* MgInBr3 (No. 62): DFT-r2SCAN density 4.28 g/cm3, ΔE vs. competing phases 6 meV per atom, cohesive energy E_c 2.95 eV atom⁻¹
* AgMg2GaS4 (No. 31): DFT-HSE06 calculated minimum direct band gap 3.43 eV, calculated band gap including spin-orbit coupling 3.42 eV
* CuC2N3 (No. 63), interstitial Zn: r²SCAN+rVV10, against HSE06's band edges donor ionisation energy (E_C − E_D) 1.72 eV, acceptor ionization energy 3.38 eV, distance of the deepest charge transition level from the closer band edge 1.68 eV
* RbMoSbO6 (Ima2), (011) surface: DFT-r2SCAN (remark: perhaps lowered by a distortion) surface energy σ 0.74 J m-2
* In17CrMo3O36 (No. 1): DFT-r2SCAN E_form -1.89 eV atom⁻¹
* Ho2Mo2C3 (No. 12), neutral C-site vacancy, C-rich limit: DFT-r2SCAN ΔE_f 1.67 eV
* ScZn2 (No. 194): DFT-r2SCAN average volume per atom 16.5 Å^3/atom
* La6Fe9Al4As (No. 140), (001) surface: DFT-r2SCAN E_ad (intact N2, r2SCAN) -3.91 eV
* CrMn8Ni9Al18 (No. 12): DFT-r2SCAN modulus of rigidity 81 GPa, Young's modulus (Y) 198 GPa
* La5Sn2Bi2 (No. 64): DFT-r2SCAN B_0 48 GPa
* Cr2Ta2O11 (No. 166): r²SCAN+rVV10 density 5.08 g/cm3, ΔE vs. competing phases -8 meV per atom, cohesive energy E_c 6.08 eV atom⁻¹
* Ba2CoO4 (Pnma), (001) surface: PET-MAD E_ads(H2, molecular) (MLIP energies and geometries) -0.11 eV
* AgAuCl4 (No. 15), (110) surface: r²SCAN+D4 surface energy σ 0.24 J m-2
* RbCd2Cl5 (Cmcm): r²SCAN+rVV10 average volume per atom 26.4 Å^3/atom
* Nd3Au3Bi4 (I-43d), (110) surface: r²SCAN+rVV10 work function φ 4.23 eV
* Sc4ZnS2 (Cmcm): DFT-r2SCAN average volume per atom 19.6 Å^3/atom